{"compound": "triclinic ordered Hf0.5Zr0.5O2", "space_group": "P-1", "system": "nitrogen interstitial defect (N_i), ordered phase of the alloy", "method": "r²SCAN", "remark": "the guest may have taken a host atom's site", "Bader charge of the N atom in charge state -3 [e]": -1.73}
{"compound": "rutile GeO2", "space_group": "P4_2/mnm", "system": "nitrogen interstitial defect (N_i)", "method": "r²SCAN", "Bader charge of the N atom in charge state +1 [e]": -0.15, "Bader charge of the N atom in charge state 0 [e]": -0.50, "Bader charge of the N atom in charge state -1 [e]": -0.85}
{"compound": "InP", "system": "nitrogen interstitial defect (N_i)", "method": "r2SCAN+rVV10", "Bader charge of the N atom in charge state 0 [e]": -1.79}
{"compound": "interstitial N in a heterostructure of amorphous Al2O3 between TaN(001) electrodes carrying 4.8 extra O per square nanometre", "system": "in the outermost atomic layer of the electrode at interface 1, areal density 8.0×10¹³ cm⁻²", "method": "PBEsol", "remark": "one site in one model", "net Bader charge of the N atom [e]": -1.39}